[r2SCAN meta-GGA] AsGa (F-43m), ordered alloy formed by replacing 1 out of every 8 Ga atoms with Sn, cell formula Ga7SnAs8, SG F-43m, charge 0, tensile axis [111], other σij = 0: elastic strain energy per atom under a tensile strain of 15% = 132.3 meV per atom, elastic strain energy per atom under a tensile strain of 16.4% = 154.6 meV per atom, elastic strain energy per atom under a tensile strain of 17.5% = 171.0 meV per atom, elastic strain energy per atom under a tensile strain of 18.1% = 180.5 meV per atom, elastic strain energy per atom under a tensile strain of 18.8% = 189.9 meV per atom, elastic strain energy per atom under a tensile strain of 20% = 207.3 meV per atom
[r²SCAN+rVV10] ferroelectric orthorhombic (Pca2_1) ZrO2 with 1.56% uncompensated oxygen vacancies (per O site), (001) film at 0% biaxial strain (Zr32O63 cell), homogeneous polar-to-reversed-polar path via tetragonal symmetry (remark: this method missed its lab check; real films switch at far lower fields): intrinsic Ec from the steepest slope of the path (forward) = 10.6 MV/cm, intrinsic Ec from the steepest slope of the path (backward) = 10.7 MV/cm